[LDA] calcium and tantalum co-doped HfO₂, monoclinic P21/c polymorph, 6.25% and 12.5% of cation sites respectively, fully relaxed, single Hf₂₆Ta₄Ca₂O₆₄ SQS (remark: not checked against measurements): short lattice constant of the pseudocubic cell = 5.053 Å, middle pseudocubic lattice parameter = 5.139 Å, longest cell edge in the pseudocubic setting = 5.212 Å
[RPBE] regular Si-O bond near the interface of Si₄O₅N₂ on Si(001), 1.4 Å into the amorphous Si4O5N2 from interface 1, total charge 0, reaction: among the atoms of Si-O + H2, a step that breaks H-H and forms Si-H and O-H (remark: one path at one site in one model; a more direct path may be much lower; not checked against measurements): forward activation energy = 2.85 eV
[PBEsol on HSE06 geometries] HfZrO₄ in Pc, point defect Ag_Hf, polar orthorhombic phase, Hf and Zr in alternate (001) planes, charge 0, spin 1/2, about C1 symmetry, nucleus: Ag with 5 O at 1.99 to 2.53 Å, part of the defect, 2.53 Å from the atom with the most spin (remark: transition-metal guests' couplings missed their lab check; the orbital term is left out, and may be large): isotropic hyperfine coupling constant of ¹⁰⁷Ag = 2.58 MHz, axial component b of the ¹⁰⁷Ag hyperfine tensor (A∥ = A_iso + 2b) = -5.37 MHz
[r2SCAN+rVV10] clean (0001) surface of cobalt, surface Co atom (bonded to 9 Co, and to Cl and Sn of the adsorbate; 0.1 Å above the adsorbate-free surface's top heavy atom) beside reacted SnCl4 (split into Sn (on Co) and 4 × Cl (on Co)), surface coverage 1.19 nm⁻² (remark: other products may be lower): minimum Co–Co bond length = 2.41 Å, longest Co–Co bond = 2.55 Å, Co–Cl(ads) bond length = 2.40 Å, Co–Sn(ads) bond length = 2.78 Å
[HSE06 on r2SCAN geometries] amorphous GaZnO_x (Ga/Zn = 2/1), O atom (bonded to 2 Ga and 1 Zn; 3.34 Å from the defect) at an O vacancy (charge +2; the missing O was bonded to 3 Ga and 1 Zn; nearest metals Ga at 2.4 Å, Ga at 2.4 Å, Ga at 2.5 Å, Zn at 2.7 Å and Zn at 3.0 Å) (remark: such values missed their lab check; a learned potential made the glass; includes a lasting rearrangement of the glass): ¹⁷O C_Q = 5.38 MHz
[r²SCAN] amorphous InGaZnO₄ with one O atom replaced by F, O site originally coordinated by two Ga at 1.89 and 1.89 Å and one In at 2.20 Å (remark: a learned potential made the glass; not checked against measurements; one site in one model; includes a lasting rearrangement of the glass): Fermi level, counted upwards from the conduction band minimum, at which the ion takes two electrons and parts into a neutral O vacancy and a distant ion (charge +1) = 0.98 eV
[ωB97X-D3(BJ)] Ta(CH₃O)₄(NH₂) + NH₃ → Ta(CH₃O)₃(NH₂)₂ + CH₃OH (gas-phase protonolysis): d(Ta-O) for the reacting bond of reactant 1 = 1.92 Å, BO_Mayer(Ta–O) of the reacting bond in reactant 1 = 1.04, atomic charge of Ta in the first reactant from Hirshfeld population analysis = 0.83 e, length of the reacting H–N bond in the second reactant = 1.01 Å, MBO of the reacting H–N bond in reactant 2 = 1.00
[DD-r2SCAN] monoclinic HfO₂, (Sn_Hf–Hᵢ) defect complex, overall spin moment 0 μB when the defect charge is -1, 1 μB when it is -2, metastable arrangement when it is -1 (remark: one charge is never the lowest (negative U); the pair isn't bound at some charges; from an extrapolated curve; such values missed their lab check): Franck–Condon energy EFC in final charge state -2, from the ground-state geometry of initial charge state -1 = 1.23 eV, Huang–Rhys factor S for relaxation in charge state -2 from the geometry of charge state -1 = 31
[optB86b-vdW on r2SCAN geometries] ZrC in Fm-3m, palladium diffusing by the vacancy mechanism, substituting for C, as a complex with a vacant C site (remark: not checked against measurements): solute–vacancy binding energy (positive = attractive) = 0.17 eV
[r2SCAN+rVV10] one nitrogen atom adsorbed on a 1T-phase HfS₂ monolayer (remark: may depend on the cell and k-mesh): d_min(adatom–S) at the saddle point of the lowest-energy hopping path = 1.60 Å, adatom z coordinate at the saddle point of the easiest hop, with the clean surface's topmost atom at z = 0 = 1.50 Å, Bader charge at the transition state for the most favourable hop = -0.75 e, abs(μ_spin) on the adatom (Hirshfeld, easiest-hop saddle) = 1.20 μB
[r²SCAN] wurtzite GaN in P63mc, Fe on Ga's site next to Mg on Ga's site, charge -1, Cs symmetry, local vibrational mode: the 2nd highest of 3, in a phonon gap (remark: its lab check passed, but had no case like this): harmonic wavenumber shift Δν̃ of the ²⁶Mg-labelled defect relative to the ²⁴Mg defect = -6.1 cm^-1
[binary-encounter-Bethe (BEB) theory on G0W0 levels//ωB97X-D3(BJ)] gaseous SnCl2(NCMe), name: (acetonitrile)dichlorotin (remark: this method missed its lab check): peak total electron-impact ionisation cross-section = 17.8 Å²
[PBE0-D3(BJ)/SMD//B3LYP-D4] aqueous cleavage of the Si-O bond of Si(OH)-O at a corner of the cube Si8O12, whose other corners bear H (a cluster model of SiO2) by HF with H3O⁺, reactants plus 3 explicit H2O, preformed etchant complex conc. 1 M, associative mechanism (remark: this method missed its lab check; the change with temperature is unreliable): log10 of the Eyring rate constant per bond (s⁻¹) at 80 °C and 1 M preassociated etchant = -0.4
[r2SCAN ΔSCF on r2SCAN+rVV10 geometries] bare m-ZrO₂(-111) surface, P atom (bonded to 3 H, and to Zr of the surface) of intact adsorbed PH3, surface coverage 0.75 nm⁻² (remark: its lab check passed, but had no case like this): P 2p3/2 binding energy (referenced to the vacuum level of the adsorbate-free surface, calibrated to one measured line) = 136.51 eV
[HISS] vacant N site near the interface of SiO₂ on both polar faces of Al₀.₂₅Ga₀.₇₅N, 0.7 Å into the Al0.25Ga0.75N from interface 2, the N face, (000-1), of Al0.25Ga0.75N against SiO2, at a site bonded to 1 Al + 2 Ga + 1 Si (remark: one site in one model; the defect moves or rebonds away from this site; includes a wider rearrangement of the stack; its rebonding leaves an atom further out short of a bond; the same calculation in HSE06 missed its lab check): effective correlation energy U_eff at charge state +2 = -1.41 eV, effective correlation energy U_eff at charge state +1 = 3.12 eV
[PBEsol ΔSCF on r2SCAN+rVV10 geometries] clean amorphous Al₂O₃ surface, Si atom (bonded to 2 H and 2 Cl) of intact adsorbed SiH2Cl2, surface coverage 0.90 nm⁻² (remark: its lab check passed, but had no case like this; one small patch, and a learned potential made the glass; at best metastable, as a reacted form is lower): Si 2p3/2 binding energy (referenced to the vacuum level of the adsorbate-free surface, calibrated to one measured line) = 108.59 eV